Simulation summary

| crystal | case | method | remark | result |
|---|---|---|---|---|
| V_Ge near the SiO₂/Si₀.₇₅Ge₀.₂₅(110) interface with Si₀.₇₅Ge₀.₂₅ coherently strained to Si | 6.8 Å into the Si0.75Ge0.25 from interface 1, at a site bonded to 1 Ge + 3 Si, Fermi level at the VBM of Si0.75Ge0.25, against Ge | DFT-HSE06 | one site in one model; not checked against measurements | formation energy for a defect charge of -2 4.70 eV |
| an Al vacancy near the interface of SiO2 on the polar faces of Al0.25Ga0.75N | 3.1 Å into the Al0.25Ga0.75N from interface 1, the metal face, (0001), of Al0.25Ga0.75N against SiO2, at a site bonded to 4 N, Fermi level at the VBM of Al0.25Ga0.75N, against fcc Al | HISS | one site in one model; the defect moves or rebonds away from this site; a hybrid's energy for a metal is a doubtful reference; not checked against measurements | formation energy for a defect charge of +2 7.63 eV |
| V_P near the interface of a HfO₂ layer on the In-terminated InP(001) surface | 2.0 Å into the InP from interface 2, the lower cation-terminated (001) face of InP against HfO2, at a site bonded to 4 In, Fermi level at the VBM of InP, against black P | HISS | one site in one model; includes a wider rearrangement of the stack; not converged with the cell's size; not checked against measurements | formation energy for a defect charge of -4 10.96 eV |
| Zr on Si's site near the interface of orthorhombic Hf0.5Zr0.5O2(100) on amorphous SiO2 | 2.0 Å into the amorphous SiO2 from interface 1, at a site bonded to 4 O, Fermi level at the VBM of orthorhombic Hf0.5Zr0.5O2, against hcp Zr and Si | DFT-r2SCAN | one site in one model; not checked against measurements | formation energy for a defect charge of 0 -1.13 eV |
| interstitial O near the interface of amorphous HfO2 on amorphous Al2O3 | 5.1 Å into the amorphous Al2O3 from interface 2, bonded to 2 O at charge +2, bonded to 3 Al at charge -2, Fermi level at the VBM of amorphous HfO2, against O2 molecules | DFT-HSE06 | one site in one model; its depth differs with its charge; not checked against measurements | formation energy for a defect charge of +2 -0.47 eV; formation energy for a defect charge of +1 0.56 eV |
| interstitial In near the interface of amorphous SiO2 on amorphous InGaZnO4 (model 2) | 3.7 Å into the amorphous SiO2 from interface 2, bonded to 4 O at charge +3, bonded to 1 O at charge +1, Fermi level at the VBM of amorphous InGaZnO4, against tetragonal In | DFT-r2SCAN | one site in one model; includes a wider rearrangement of the stack; not converged with the cell's size; an unsure charge correction; not checked against measurements | formation energy for a defect charge of +3 -5.82 eV |
| NH₂NH adsorbed on a (211) iridium surface already carrying 1.6 ethylcyclopentadienyl ligands per square nanometer | 1.82 nm² cell | rev-vdW-DF2 | this method missed its lab check on clean surfaces | formation energy relative to NH₃(g) and H₂(g) 0.32 eV |
| interstitial Si near the interface of Si4O5N2 on Si(001) | 1.6 Å into the Si from interface 1, bonded to 5 Si at charge +2, bonded to 4 Si at charge -1, Fermi level at the VBM of Si, against Si | HISS | one site in one model; the defect moves or rebonds away from this site; its depth differs with its charge; not checked against measurements | formation energy for a defect charge of +2 2.92 eV |
| CH3CH2O adsorbed on Mo(110) precovered with 8.9 Cl per nm² | 1.12 nm² cell | optB88-vdW//rev-vdW-DF2 | the same calculation in rev-vdW-DF2 missed its lab check on clean surfaces; the layer rearranges into a higher form than its reference, and a lower one may exist | formation energy relative to CH₄(g), H₂O(g) and H₂(g) 0.93 eV; adsorption energy penalty vs. the clean surface (positive = weaker binding) 1.20 eV |
| V_O near the m-HfO₂(001)/a-SiO₂ interface | 1.5 Å into the monoclinic HfO2 from interface 1, at a site bonded to 3 Hf, Fermi level at the VBM of monoclinic HfO2, against O2 molecules | DFT-r2SCAN | one site in one model; a lower state of another sort isn't counted; not checked against measurements | formation energy for a defect charge of +2 1.26 eV |
| Al(CH₃CH(CH₂)CH₃)Cl on the Al/Ru-terminated RuAl(110) surface | - | optB88-vdW//rev-vdW-DF2 | the same calculation in rev-vdW-DF2 missed its lab check | formation energy w.r.t. Al(s) + CH₄(g) + HCl(g) + H₂(g) -0.83 eV |
| W vacancy near the interface of hexagonal BN on monolayer WSe₂ | 3.2 Å into the monolayer WSe2 from interface 2, at a site bonded to 6 Se, Fermi level at the VBM of monolayer WSe2, against bcc W | HISS | one site in one model; includes a wider rearrangement of the stack; not converged with the cell's size; a hybrid's energy for a metal is a doubtful reference; not checked against measurements | formation energy for a defect charge of +1 6.22 eV; formation energy for a defect charge of 0 6.25 eV |